At the optB88-vdW level, Ca₂CuNiIn₄ (Amm2) shows a density of states within about 0.2 eV of the Fermi energy of 0.413 states/eV per atom.